First-principles data

* aqueous reaction H14F2Si10 (SMILES F[Si]1(F)[SiH]2[SiH2][SiH]3[SiH2][SiH]([SiH2]2)[SiH2][SiH]1[SiH2]3) + HOCl → HCl + H14F2OSi10 (SMILES F[Si]1(F)O[SiH]2[SiH2][SiH]3[SiH2][SiH]([SiH2]2)[SiH2][SiH]1[SiH2]3), un-ionized molecules at 1 M in pure water, without explicit solvation: ωB97M-V/C-PCM//B3LYP-D4 (remark: checked against only a few measurements) G(products) − G(reactants) at 25 °C -439.2 kJ mol⁻¹
* the aqueous reaction SiF(NH2)2(N(SiH3)2) + H2O2 → SiF(NH2)2(OOH) + SiH3(NHSiH3), undissociated molecules at 1 mol/L in pure water, no explicit solvent: DLPNO-CCSD(T)/CBS//B3LYP-D4 plus ωB97M-V/SMD solvation (remark: checked against only a few measurements) G(products) − G(reactants) at 25 °C -19.6 kJ mol⁻¹
* aqueous reaction HF + H16GeO2Si9 (SMILES [OH][Ge]1([OH])[SiH]2[SiH2][SiH]3[SiH2][SiH]([SiH2]2)[SiH2][SiH]1[SiH2]3) → H17FGeO2Si9 (SMILES [OH][Ge]([OH])([F])[SiH]1[SiH2][SiH]2[SiH2][SiH2][SiH2][SiH]([SiH2]2)[SiH2]1), un-ionized molecules at 1 M in pure water, without explicit solvation: ωB97M-V/SMD//B3LYP-D4 (remark: checked against only a few measurements; the continuum hydrates HF too weakly) G(products) − G(reactants) at 25 °C -33.2 kJ mol⁻¹, Δ_rE (electronic) -62.1 kJ mol⁻¹
* reaction Si(CH3)3(NHSiH3) + H2O2 → Si(CH3)3(OOH) + SiH3(NH2) in aqueous solution, un-ionized molecules at 1 M in pure water, without explicit solvation: LC-ωPBE-D3(BJ)/SMD//B3LYP-D4 (remark: checked against only a few measurements) G(products) − G(reactants) at 25 °C -20.1 kJ mol⁻¹
* process HF + Ti(OH)3(OTiF2(OH)) → TiF3(OH) + Ti(OH)4 in the aqueous phase, un-ionized molecules at 1 M in pure water, without explicit solvation: LC-ωPBE-D3(BJ)/SMD//B3LYP-D4 (remark: checked against only a few measurements; the continuum hydrates HF too weakly) G(products) − G(reactants) at 25 °C -25.1 kJ mol⁻¹
* reaction S(O)2(OH)(OOH) + Si(OH)(GeH3)3 → H2SO4 + Si(OH)(GeH3)2(OGeH3) in aqueous solution, un-ionized molecules at 1 M in pure water, without explicit solvation: ωB97M-V/SMD//B3LYP-D4 (remark: checked against only a few measurements) G(products) − G(reactants) at 25 °C -468.3 kJ mol⁻¹, Δ_rE (electronic) -472.2 kJ mol⁻¹
* process H2O + Hf(OH)3(OHfF2(OH)) → HfF2(OH)2 + Hf(OH)4 in the aqueous phase, un-ionized molecules at 1 M in pure water, without explicit solvation: PBE0-D3(BJ)/SMD//B3LYP-D4 (remark: checked against only a few measurements) G(products) − G(reactants) at 25 °C 6.9 kJ mol⁻¹
* reaction HF + Al(OH)2(AsH2)(H2O) → AsH3 + AlF(OH)2(H2O) in aqueous solution, un-ionized molecules at 1 M in pure water, without explicit solvation: PBE0-D3(BJ)/SMD//B3LYP-D4 (remark: checked against only a few measurements; the continuum hydrates HF too weakly) G(products) − G(reactants) at 25 °C -128.6 kJ mol⁻¹